With r²SCAN, we obtain for AlPtLa4 (P2_1/m, #11) a La 5d PDOS at E_F (states/eV/La atom) of 1.03, a La 4f PDOS at E_F (states/eV/La atom) of 0.11, a Pt 5d PDOS at E_F (states/eV/Pt atom) of 0.18 and an Al 3p PDOS at E_F (states/eV/Al atom) of 0.40.

With r²SCAN, we obtain for Ga8Ag2Cu3 (P2/m, #10) an average volume per atom of 16.5 A^3/atom.

Calculations on Ga4MgCa5 (P4/mmm, #123) with r²SCAN yield a color coordinate L* of 82, a colour parameter a* of 3, a yellowness (b*) of 4 and a CIELAB chroma C* of 5.

Calculations on AlZnPS (R3m, #160) with GW (G0W0@r2SCAN) yield a calculated E_g^dir of 3.47 eV, a Z_VBM of 0.78, a Z factor at the conduction band edge of 0.81, a bandgap calculated with spin–orbit coupling (SOC) of 3.39 eV and a calculated E_g^dir (with SOC) of 3.45 eV.